First-principles data

amorphous InGaZnO4, H atom (of a hydroxyl; nearest O at 0.972 and 2.49 Å; its O has Zn at 2.09 Å (which has 5 O), In at 2.18 Å (6 O), Zn at 2.28 Å (4 O)) at interstitial H (charge -1; as a hydroxyl; nearest metals Zn at 2.6 Å, Zn at 2.7 Å, In at 2.7 Å, Ga at 3.1 Å and Ga at 3.3 Å); LAK on r²SCAN geometries (remark: such values missed their lab check, which had only other elements; a learned potential made the glass; metals trap two of the electrons, and in HSE06 such forms are almost never as stable as charge +1; includes a lasting rearrangement of the glass); quadrupole coupling C_Q of ²H 0.285 MHz; field-gradient asymmetry η 0.03
amorphous In-Ga-Zn oxide (In:Ga:Zn = 1:1:2), H atom (of a hydroxyl; nearest O at 0.970 and 2.37 Å; its O has Zn at 2.03 Å (which has 5 O), Zn at 2.07 Å (4 O), In at 2.48 Å (6 O)) at interstitial H (charge -1; as a hydroxyl; nearest metals Zn at 2.4 Å, Zn at 2.5 Å, Zn at 2.6 Å, In at 2.8 Å and Zn at 3.1 Å); HSE06 on r²SCAN geometries (remark: such values missed their lab check, which had only other elements; a learned potential made the glass; it may ionize in a larger cell; metals trap two of the electrons, and in HSE06 such forms are almost never as stable as charge +1); quadrupole coupling C_Q of ²H 0.291 MHz; field-gradient asymmetry η 0.05